{"formula": "4H-silicon carbide", "case": "pair made of an Al dopant on a Si site and a Mg dopant on a Si site (AlSi–MgSi), 4H polytype, charge 0, spin 3/2, on the hexagonal site of Si and the quasi-cubic site of Si, about Cs symmetry, nucleus: Si with 4 C at 1.86 to 1.89 Å, 3.69 Å from the atom with the most spin, mean of 2 alike", "xc": "PBEsol on HSE06 geometries", "Voronoi atomic spin population ρ [electrons]": 0.009}
{"formula": "monoclinic HfO2", "sg": "P21/c", "case": "La on Hf's site next to Zr on Hf's site, charge +1, spin 1, about C1 symmetry, nucleus: Hf with 7 O at 2.02 to 2.45 Å, 5.06 Å from the atom with the most spin", "xc": "r2SCAN on HSE06 geometries", "Voronoi atomic spin population ρ [electrons]": -0.012}
{"formula": "alpha-alumina", "sg": "R-3c", "case": "pair made of a F dopant on an O site and a Hf dopant on an Al site (FO–HfAl), charge -1, spin 1/2, about C1 symmetry, nucleus: Hf with 5 O at 2.05 to 2.37 Å and 1 F at 2.11 Å, part of the defect and with the most spin", "xc": "r2SCAN on HSE06 geometries", "Voronoi atomic spin population ρ [electrons]": 0.499}
{"formula": "diamond-cubic germanium", "sg": "Fd-3m", "case": "substitutional Mn (MnGe), at the measured lattice, charge -1, spin 2, about Cs symmetry, nucleus: Ge with 4 Ge at 2.43 to 2.46 Å, 4.02 Å from the atom with the most spin, mean of 2 alike", "xc": "DD-PBE0 on HSE06 geometries", "Voronoi atomic spin population ρ [electrons]": 0.014}
{"formula": "w-aluminum nitride", "case": "pair made of a Zn dopant on an Al site and a Zr dopant on an Al site (ZnAl–ZrAl), charge -1, spin 1/2, about Cs symmetry, nucleus: Zr with 5 N at 1.99 to 2.70 Å, part of the defect and with the most spin", "xc": "PBEsol on HSE06 geometries", "Voronoi atomic spin population ρ [electrons]": 0.551}
{"formula": "diamond cubic silicon", "case": "pair made of substitutional Au and Li at an interstitial site (Au_Si–Li_i), charge 0, spin 1, about C3v symmetry, nucleus: Si with 4 Si at 2.36 Å, 5.95 Å from the atom with the most spin, mean of 6 alike", "xc": "PBEsol on HSE06 geometries", "remark": "the ground state is unsure", "Voronoi atomic spin population ρ [electrons]": 0.032}
{"formula": "HfZrO4", "sg": "Pc", "case": "Si on Hf's site next to a vacancy of O, polar orthorhombic phase, Hf and Zr in alternate (001) planes, charge +1, spin 1/2, on the O site with 2 Hf and 2 Zr at a mean 2.19 Å, about C1 symmetry, nucleus: Si with 5 O at 1.72 to 1.87 Å, part of the defect, 3.79 Å from the atom with the most spin", "xc": "r2SCAN on HSE06 geometries", "remark": "this charge is never the stable one", "Voronoi atomic spin population ρ [electrons]": 0.001}
{"formula": "hafnon (hafnium silicate)", "case": "pair made of a P dopant on a Si site and a Ti dopant on a Hf site (PSi–TiHf), charge -3, spin 1, about C1 symmetry, nucleus: Si with 4 O at 1.65 to 1.74 Å and 1 P at 2.33 Å, 3.53 Å from the atom with the most spin", "xc": "PBEsol on HSE06 geometries", "Voronoi atomic spin population ρ [electrons]": 0.008}
{"formula": "cubic diamond (carbon)", "case": "substitutional Cd (CdC), charge +1, spin 3/2, about Td symmetry, nucleus: C with 4 C at 1.54 to 1.56 Å, 2.55 Å from the atom with the most spin, mean of 12 alike", "xc": "r2SCAN on HSE06 geometries", "Voronoi atomic spin population ρ [electrons]": 0.015}
{"formula": "cubic gallium phosphide", "case": "pair made of a Mg dopant on a Ga site and the P vacancy (MgGa–VP), charge +1, spin 1/2, about C3v symmetry, nucleus: P with 4 Ga at 2.36 Å, 5.77 Å from the atom with the most spin, mean of 6 alike", "xc": "HSE06", "remark": "this charge is never the stable one", "Voronoi atomic spin population ρ [electrons]": 0.004, "N_s↑ − N_s↓ in the atom's PAW sphere [electrons]": 0.001, "p contribution to the site's PAW-sphere spin magnetisation [electrons]": 0.002}
{"formula": "zinc-blende Si0.5Ge0.5", "case": "Fe dopant on a Si site (FeSi), an ordered alloy, charge -2, spin 2, about Td symmetry, nucleus: Ge with 4 Si at 2.39 to 2.40 Å, 9.92 Å from the atom with the most spin, mean of 12 alike", "xc": "r2SCAN on HSE06 geometries", "Voronoi atomic spin population ρ [electrons]": 0.002}
{"formula": "zinc-blende indium phosphide", "case": "pair made of a Se dopant on a P site and the P vacancy (SeP–VP), charge +1, spin 1/2, about C1 symmetry, nucleus: In with 3 P at 2.56 to 2.62 Å and 1 In at 3.29 Å, 4.1 Å from the atom with the most spin", "xc": "DD-PBE0 on HSE06 geometries", "remark": "this charge is never the stable one", "Voronoi atomic spin population ρ [electrons]": 0.172}
{"formula": "rutile SnO2", "sg": "P42/mnm", "case": "In on Sn's site, charge +1, spin 1, about C2v symmetry, nucleus: Sn with 6 O at 2.04 to 2.07 Å, 4.76 Å from the atom with the most spin, mean of 2 alike", "xc": "DD-PBE0 on HSE06 geometries", "Voronoi atomic spin population ρ [electrons]": 0.000}
{"formula": "antiferrodistortive strontium titanate", "case": "Re dopant on a Ti site (ReTi), charge +2, spin 1/2, about C1 symmetry, nucleus: Re with 6 O at 1.84 to 1.96 Å, part of the defect and with the most spin", "xc": "DD-PBE0 on HSE06 geometries", "remark": "some of the distortion may be the host's own", "Voronoi atomic spin population ρ [electrons]": 0.628}
{"formula": "α-quartz SiO2", "sg": "P3221", "case": "C on O's site next to S on O's site, charge +1, spin 1/2, about C1 symmetry, nucleus: Si with 3 O at 1.60 to 1.64 Å and 1 C at 1.86 Å, 1.86 Å from the atom with the most spin", "xc": "HSE06", "Voronoi atomic spin population ρ [electrons]": 0.014, "N_s↑ − N_s↓ in the atom's PAW sphere [electrons]": -0.004, "p contribution to the site's PAW-sphere spin magnetisation [electrons]": -0.003, "d-projected spin magnetization within the atom's PAW sphere [electrons]": 0.006}
{"formula": "monoclinic zirconia", "sg": "P21/c", "case": "Mo dopant on a Zr site (MoZr), charge +1, spin 1/2, about C1 symmetry, nucleus: Zr with 7 O at 2.05 to 2.27 Å, 3.43 Å from the atom with the most spin", "xc": "PBEsol on HSE06 geometries", "Voronoi atomic spin population ρ [electrons]": 0.009}
{"formula": "A-lanthanum oxide", "case": "pair made of a Ge dopant on a La site and an Y dopant on a La site (GeLa–YLa), charge 0, spin 1/2, about Cs symmetry, nucleus: La with 7 O at 2.38 to 2.72 Å, 3.91 Å from the atom with the most spin, mean of 2 alike", "xc": "DD-PBE0 on HSE06 geometries", "remark": "this charge is never the stable one", "Voronoi atomic spin population ρ [electrons]": 0.004}
{"formula": "beta-silicon nitride", "sg": "P63/m", "case": "Ir dopant on a Si site (IrSi), charge -2, spin 1/2, about C1 symmetry, nucleus: Si with 4 N at 1.66 to 1.78 Å, 2.78 Å from the atom with the most spin", "xc": "PBEsol on HSE06 geometries", "remark": "the ground state is unsure", "Voronoi atomic spin population ρ [electrons]": 0.035}
{"formula": "B4 zinc oxide", "case": "pair made of an Ag dopant on a Zn site and a Li dopant on a Zn site (AgZn–LiZn), charge -1, spin 1/2, about Cs symmetry, nucleus: Ag with 4 O at 2.02 to 2.31 Å, part of the defect and with the most spin", "xc": "DD-PBE0 on HSE06 geometries", "Voronoi atomic spin population ρ [electrons]": 0.430}
{"formula": "MgO", "sg": "Fm-3m", "case": "Al on Mg's site next to Sc on Mg's site, charge +1, spin 1/2, about C2v symmetry, nucleus: Sc with 6 O at 2.13 to 2.20 Å, part of the defect and with the most spin", "xc": "r2SCAN on HSE06 geometries", "Voronoi atomic spin population ρ [electrons]": 0.601}
{"formula": "rutile (titanium dioxide)", "case": "Tc dopant on a Ti site (TcTi), charge +1, spin 1, about C2 symmetry, nucleus: Ti with 6 O at 1.88 to 2.03 Å, 3.01 Å from the atom with the most spin, mean of 2 alike", "xc": "DD-PBE0 on HSE06 geometries", "Voronoi atomic spin population ρ [electrons]": 0.011}